Simulation summary

Task: estimate the r²SCAN result for Ca2Cu3As4 (Ibam).
Answer: average volume per atom 18.8 Å3/atom

Task: estimate the r²SCAN result for tetragonal PtMg2 (I4/mcm).
Answer: average volume per atom 18.7 Å3/atom

Task: estimate the r²SCAN result for SrIr2P2 (C2/c).
Answer: average volume per atom 19.4 Å3/atom

Q: What does r2SCAN+rVV10 give for monoclinic C10H21NO3 (P2_1)?
A: The average volume per atom is 7.4 Å3/atom.